Computed values

We ran ωB97M-V/SMD//B3LYP-D4 on the second transition state (TS2) in the mechanism by which H3PO4 cleaves the Al–N bond of AlCl2(H2O)-NHAl(OH)2(H2O) (a cluster representing AlN) in water (3 further explicit waters, etchant at 1 mol/L, a path on which the metal first binds the new group; at this point: Al-N breaks) and found that its Wiberg bond index of the Al–N bond to the leaving group is 0.08, its central Al atomic charge (IAO) is 1.22 e and its leaving N atom charge (IAO) is -1.07 e.
We ran ωB97M-V/SMD//B3LYP-D4 on the intermediate in the aqueous cleavage of the Al-N bond of Al(NH2)2(NH3)-NHAl(NH2)2(NH3) (a cluster model of AlN) by HF with H3O⁺ (3 further explicit waters, etchant at 1 mol/L, its parts already together, a path on which the metal first binds the new group; at this point: with the bond whole and a new group other than water on the metal) and found that its Wiberg bond index of the Al–N bond to the leaving group is 0.42, its central Al atomic charge (IAO) is 1.43 e and its leaving N atom charge (IAO) is -1.00 e.